First-principles data

Compound & Space group & Theory & Calculated bandgap energy [eV] \\
\hline
MgNi$_2$Ga & No. 131 & DFT (LDA) & 0.0 \\